DFT results

## Mg2TeSe in P3m1
r2SCAN+rVV10 results
calculated Eg^dir: 2.39 eV
calculated band gap including spin-orbit coupling: 2.13 eV

## FeCsF3 in C2/c
r2SCAN+U and HSE06 results
high-frequency dielectric constant ε∞: 2.45
ε_ion: 4.27
refractive index: 1.57
birefringence Δn: 0.007
sub-gap reflectivity R: 0.049
αe: 6.36 Å³ per formula unit

## Zn2CdMg2Se5 in Imm2
r2SCAN+rVV10 results
average self-force constant of Mg: 103 N/m
average self-force constant of Cd: 95 N/m
average self-force constant of Zn: 96 N/m
average self-force constant of Se: 125 N/m

## Au3SnP7 in P21/m
HSE06 + spin-orbit coupling results
intrinsic σ/τ at 300 K: 0.00030 ×10¹⁸ per Ω m s
intrinsic σ/τ at 600 K: 0.073 ×10¹⁸ per Ω m s
intrinsic σ/τ at 900 K: 0.56 ×10¹⁸ per Ω m s

## PbBi6O20P4 in P-1, conduction electrons
r2SCAN + spin-orbit coupling results
absolute Seebeck coefficient S(T = 300 K) at doping level N = 1e+18 cm⁻³: -602 μV K⁻¹
absolute Seebeck coefficient S(T = 300 K) at doping level N = 1e+19 cm⁻³: -405 μV K⁻¹
absolute Seebeck coefficient S(T = 300 K) at doping level N = 1e+20 cm⁻³: -214 μV K⁻¹
absolute Seebeck coefficient S(T = 300 K) at doping level N = 1e+21 cm⁻³: -60 μV K⁻¹

## Ga2Ca2O5 in Ima2
r2SCAN meta-GGA results
remark: without LO-TO splitting
highest Γ-point phonon frequency: 755 cm^-1

## BaTaSbO6 in P-31c, at 600 K
r2SCAN meta-GGA results
heat-carrier mean free path (median): 9.2 nm
median vg (heat carriers): 2.5 km/s
median τph (heat carriers): 4.5 ps

## Ag2GeS3 in Cc
r2SCAN meta-GGA results
remark: signs depend on the cell's orientation
piezoelectric tensor component e11: -0.33 C/m2
piezoelectric tensor component e12: 0.22 C/m2
piezoelectric tensor component e13: 0.12 C/m2
piezoelectric tensor component e15: -0.13 C/m2
piezoelectric tensor component e24: -0.24 C/m2
piezoelectric tensor component e26: 0.33 C/m2